Formula  Symmetry  System  Theory  Remark  Result
V$_3$B$_4$ (010) surface  Immm  film thickness 4.5 Å  r²SCAN  -  mean distance to the nearest neighbour 1.924 Å; distance between the film's outermost nuclei 3.054 Å; shortest distance between two atoms 1.724 Å
Ca2Ag5Zn2  P4/mmm  Au substituting for Zn, 1 in 8  WC  -  density of states within about 0.4 eV of the Fermi level 0.381 states/eV per atom
Cd7HgS7Se  R3m  neutral Cd vacancy (site 7 of 7), 48-atom cell  HSE  doubtful: the moment doesn't fit the electron count, so bands are partly filled on this k-mesh  computed widest gap near the Fermi level 1.165 eV; computed gap between filled and empty levels 0.000 eV; net spin moment of the cell 1 μB; largest spin moment on one atom 0.332 μB
Ta2W9Mo  I4/mmm  -  r2SCAN+SOC  -  density of states within about 0.4 eV of the Fermi level 0.359 states/eV per atom
NaCaVO$_4$  Cmcm  Zr-on-vanadium substitution, 1-in-4 replacement  HSE  doubtful: the run may have ended in a false, metastable or unconverged electronic or spin state  computed widest gap near the Fermi level 3.828 eV; computed gap between filled and empty levels 0.000 eV; largest spin moment on one atom 0.365 μB
Mg$_3$SnSTe$_3$  Cm  -  MN15  -  computed band gap 2.13 eV
Sc$_3$PtZn$_3$Si$_2$  P$\bar{6}$2m  -  LDA  -  computed band gap 0.00 eV
Ir$_5$Co$_4$ (110) surface  I4/mmm  film thickness 11.0 Å  HSE  not the ground state  density of states within about 0.2 eV of the Fermi level 0.509 states/eV per atom; spin polarisation near the Fermi level 18.48 %; largest spin moment on one atom 2.443 μB
NaSO2Br  P21/m  neutral S-on-Br antisite, 30-atom cell  GGA-PBEsol  -  computed widest gap near the Fermi level 0.639 eV; computed gap between filled and empty levels 0.609 eV
ScAu8Ga2  C2/m  (001) surface, 13.0 Å film  PET-OMat-S (machine-learned potential)  -  surface energy 0.69 J/m2
NiTi$_2$O$_5$ (001) surface  Cmcm  film thickness 9.8 Å  LDA+U  doubtful: it includes the strain energy of another functional's geometry  surface energy 1.81 J/m2
Sn$_2$Se$_3$ (tin sesquiselenide)  Pnma  (010) surface plane, film thickness 8.0 Å  LDA  doubtful: it includes the strain energy of another functional's geometry  surface energy 0.49 J/m2
ZnO (zinc(II) oxide)  P3m1  neutral Zn-site vacancy (site 1 of 6), cell size N$_{atoms}$ = 36  r2SCAN+D3(BJ)-ATM  doubtful: the moment doesn't fit the electron count, so bands are partly filled on this k-mesh  net spin moment of the cell 1.377 μB; largest spin moment on one atom 0.335 μB
Mg$_{14}$GaSn  P4/mmm  neutral Ga self-interstitial, cell size N$_{atoms}$ = 32  r2SCAN+rVV10  -  density of states within about 0.4 eV of the Fermi level 0.363 states/eV per atom
Hf3CSb  Cmcm  O substituting for C, 1 in 6  SevenNet-l3i5 (machine-learned potential)  -  substitution energy -2.53 eV
V$_4$W$_3$  I4/mmm  neutral W-site vacancy (14-fold site), V-rich environment, 35 atoms per supercell  r2SCAN+SOC  doubtful: it includes the strain energy of another functional's geometry  formation energy 3.65 eV
Ta$_3$S$_2$  I4/mmm  neutral interstitial O atom, cell size N$_{atoms}$ = 25  r2SCAN+D3(BJ)  -  largest shift of a host atom 0.394 Å
ZrCrGe  P-62m  (10-10) surface, 11.7 Å film  GGA-PBEsol  -  surface energy 2.50 J/m2
LaIr$_2$Al$_2$  -  (100)-cut slab, about 8 Å thick, orientation given in the ordered crystal's axes, with cadmium in place of the outermost aluminum  r²SCAN  -  work function 4.00 eV
TaW$_2$  P2$_1$/m  -  r²SCAN  -  volume 16.5 Å³/atom
Li$_3$AcAs$_2$  C2/m  -  PET-OMat-S (machine-learned potential)  -  shear modulus (Hill average) 34.84 GPa; Young's modulus (Hill average) 84.02 GPa; Poisson's ratio (Hill average) 0.206; longitudinal speed of sound in a polycrystal 4.196 km/s; transverse speed of sound in a polycrystal 2.553 km/s; elastic Debye temperature 306.4 K
YAgCu (110) surface  I4mm  film thickness 10.0 Å  PET-OMAD-S (machine-learned potential)  -  surface energy 0.99 J/m2
Zn2PAt  I-42d  (110) surface, 8.5 Å film  HSE  -  surface energy 0.34 J/m2
Fe$_6$Ga$_2$B  P$\bar{6}$2m  -  HSE  -  density of states within about 0.4 eV of the Fermi level 0.262 states/eV per atom; spin polarisation near the Fermi level -37.62 %; largest spin moment on one atom 2.988 μB